{"formula": "AlPt₂Mg", "sg": "P4/mmm, #123", "xc": "r2SCAN+SOC", "average DOS within approximately ±0.4 eV of the Fermi level [states/eV per atom]": 0.267}